Computed values

DD-r²SCAN gives Ba on Hf's site next to interstitial H in monoclinic HfO2 (space group P21/c) (net spin 0 μB at charge +1 and 1 μB at charge 0) (remark: one charge is never the lowest (negative U); such values missed their lab check) a photon energy of vertical emission on electron capture at charge +1, if radiative of 0.64 eV.